Compound  Space group  Case  Method  Remark  Theoretical E_gap [eV]
tetragonal Co3Ni2  P4/mmm, no. 123  ε_biax = +2.25% in the (110) plane, all other strains zero  r2SCAN meta-GGA  -  0.00
Co3P2O8  P-1  -  HSE06 hybrid DFT  doubtful: the cell isn't fully relaxed  4.25
tetragonal Yb4Sb2O  I4/mmm, no. 139  -  HSE06 hybrid DFT  4f levels left out  1.03
trigonal VTi2Si2C5  P3m1, no. 156  biaxial ε_∥ = +1.5%, (11-20) plane  r2SCAN meta-GGA  -  0.00